Simulation summary

| Crystal | Symmetry | System | Theory | Remark | Result | expt. |
|---|---|---|---|---|---|---|
| 2H-CuAlO2 | - | -1.5% uniaxial strain along [0001] | CHGNet 0.3.0 (machine-learned potential) | - | lowest zone-centre optic mode frequency (negative when imaginary) 40.43 cm^-1 | - |
| ordered Hf0.25Zr0.75O2 | C2/m, no. 12 | - | LDA | - | average volume per atom 10.4 Å^3/atom | - |
| Al2In2BiAs2Sb | Pmm2, no. 25 | -3% uniaxial strain along [010], other dimensions held | PBE+D3 | - | E(ε) − E(0) 7.882 meV/atom; uniaxial normal stress (compression negative) -2.704 GPa | - |
| ZrNBr | Pmmn, no. 59 | on the lattice of ZrNI | PBE+D3(BJ) | - | hole eff. mass (directional harmonic avg.) 0.852 mₑ | - |
| LaPbAlTiO6 | P4_2/mmc, no. 131 | -3% biaxial strain in the (001) plane | LDA | - | hole eff. mass (directional harmonic avg.) 0.692 mₑ | - |
| zinc-blende MgO | - | - | mBJ | - | theoretical minimum vertical band gap 5.810 eV | MgO (Fm-3m): band gap 8.0 eV (probably optical gap) |
| ordered Ta0.5Nb0.5O2 | P2_1/c, no. 14 | - | SevenNet-l3i5 (machine-learned potential) | without LO-TO splitting | top zone-centre optical mode 644 cm^-1 | - |
| Sn3Se2Te | I4/mmm | - | PET-OMat-S (machine-learned potential) | - | ΔH_f -0.37 eV per atom | - |
| AlB3N2As2 | Pmm2 | at 2 GPa | LDA | - | hole eff. mass (directional harmonic avg.) 0.260 mₑ | - |
| Ti4NbN5 | C2/m, no. 12 | +0.75% biaxial strain in the (100) plane | PBE | - | average volume per atom 9.9 Å^3/atom | - |
| CoNi7Si4 | P-3m1, no. 164 | at 15 GPa | PBE | - | theoretical E_gap 0.00 eV | - |
| In2YAl3N6 | Cm | - | PBEsol | - | unit cell dimension a 12.34 Å; lattice parameter b 3.344 Å; c lattice constant 7.839 Å; ρ_calc 5.112 g/cm^3; avg. NN distance r_NN 1.960 Å; β (conventional cell) 103.9 degrees | - |